Formula; Case; Functional; Mean bond length from Cu to the ligand's alcohol OH [Å]; Mean copper–oxygen distance for inner-sphere water ligands [Å]; Number of solute–H···OH₂ hydrogen bonds to the outer waters; Number of HOH···solute hydrogen bonds from the outer waters
[Cu(C4H4O6)(H2O)2]- in aqueous media; "roughly seesaw, singlet, ligand bound by 2 alcohol OH, protonated at coordinated alcohol O ×2; ligand, in any protonation state: L-tartrate"; B3LYP-D4/C-PCM with 12 explicit outer waters; 2.452; 1.966; 4; 8